Compound	Symmetry	Functional	Bulk modulus [GPa]
tetragonal Mn3Ni	I4/mmm	PET-OMat-S (machine-learned potential)	129
monoclinic Cu5Co3Ni6	Cm	EAM (force field)	141